Computed values

## orthorhombic KTl3I4 (space group Cmmm, no. 65)
PBEsol results
remark: doubtful
hole mass (harmonic mean over directions): 0.311 m_e

## monoclinic ordered Ba0.2Sr0.8O (space group C2/m, no. 12)
PBEsol+D3 results
remark: doubtful
hole mass (harmonic mean over directions): 1.284 m_e

## triclinic C11H17NO3 (space group P1, no. 1)
HSE06+D3 results
remark: doubtful
hole mass (harmonic mean over directions): 5.911 m_e

## monoclinic Zr4Pt4SnGeSi2 (space group Pm, no. 6), +1.2% uniaxial strain along [001]
r2SCAN results
hole mass (harmonic mean over directions): 0.440 m_e
energy relative to the unstrained cell: 1.647 meV/atom
uniaxial stress, positive in tension: 2.212 GPa

## tetragonal HfPtO4 (space group I41md, no. 109)
SCAN results
hole mass (harmonic mean over directions): 1.571 m_e

## rhombohedral NaScTi2O6 (space group R3, no. 146), on the lattice of NaScPb2O6
TASK results
remark: doubtful
hole mass (harmonic mean over directions): 6.792 m_e

## rhombohedral SnBi2PbO6 (space group R3, no. 146), on the lattice of FeBi2PbO6
PBEsol results
hole mass (harmonic mean over directions): 0.865 m_e

## triclinic C4H4O2 (space group P-1, no. 2), at 4 GPa
rVV10 results
remark: doubtful
hole mass (harmonic mean over directions): 2.126 m_e

## orthorhombic Ba3ZrTi2O9 (space group Pmm2, no. 25), at 3 GPa
PBEsol results
remark: doubtful
hole mass (harmonic mean over directions): 1.261 m_e

## β-Zn2V2O7 (space group C2/m), +5.4% shear strain between [010] and [100]
optB88-vdW results
hole mass (harmonic mean over directions): 1.910 m_e

## tetragonal Rb2ZnH4 (space group I4/mmm, no. 139)
PBEsol results
remark: doubtful
hole mass (harmonic mean over directions): 0.501 m_e

## hexagonal Be3N2 (space group P63/mmc, no. 194), -1.5% biaxial strain in the (0001) plane
optB88-vdW results
hole mass (harmonic mean over directions): 0.826 m_e
energy relative to the unstrained cell: 5.933 meV/atom
mean in-plane stress, positive in tension: -9.282 GPa

## rhombohedral MgScInSiO6 (space group R3, no. 146)
vdW-DF-cx results
remark: doubtful
hole mass (harmonic mean over directions): 2.901 m_e

## triclinic C4H4TlI3N2 (space group P-1, no. 2), +1.5% uniaxial strain along [010]
HSE06+D3(BJ) results
remark: doubtful
hole mass (harmonic mean over directions): 2.411 m_e

## C16H24I4CuN2 (space group C2)
r2SCAN results
remark: doubtful
hole mass (harmonic mean over directions): 4.640 m_e

## orthorhombic GaNbO4 (space group Cmmm, no. 65)
r2SCAN results
hole mass (harmonic mean over directions): 1.746 m_e
shear modulus (Hill average): 105.8 GPa
Young's modulus (Hill average): 272.2 GPa
Poisson's ratio (Hill average): 0.287
longitudinal speed of sound in a polycrystal: 7.833 km/s

## wurtzite-derived BeSiN2, -1.5% biaxial strain in the (010) plane
LDA results
hole mass (harmonic mean over directions): 0.772 m_e

## tetragonal Pb2Mg2SSe3 (space group P4mm, no. 99), +1.5% biaxial strain in the (110) plane
LDA results
hole mass (harmonic mean over directions): 0.298 m_e
energy relative to the unstrained cell: 4.787 meV/atom
mean in-plane stress, positive in tension: 2.123 GPa

## monoclinic C10F8N2 (space group P21/c, no. 14)
rVV10 results
remark: doubtful
hole mass (harmonic mean over directions): 3.211 m_e

## trigonal BaAl2Ti2O8 (space group P-3, no. 147)
PBEsol results
hole mass (harmonic mean over directions): 3.963 m_e
shear modulus (Hill average): 27.87 GPa
Young's modulus (Hill average): 74.61 GPa
elastic constant C11: 129.4 GPa
elastic constant C12: 64.70 GPa

## tetragonal Ca2B2SiO7 (space group P-421m, no. 113), -1% uniaxial strain along [100]
r2SCAN results
remark: doubtful
hole mass (harmonic mean over directions): 4.613 m_e

## rhombohedral La2MoWN6 (space group R3, no. 146)
r2SCAN results
hole mass (harmonic mean over directions): 1.363 m_e
median energy of the optical transitions: 3.954 eV

## Rb2PdF3Cl (space group Amm2)
PBEsol results
remark: doubtful
hole mass (harmonic mean over directions): 2.131 m_e

## monoclinic C8H6N2S6 (space group P21/c, no. 14), at 1.5 GPa
LDA results
hole mass (harmonic mean over directions): 0.918 m_e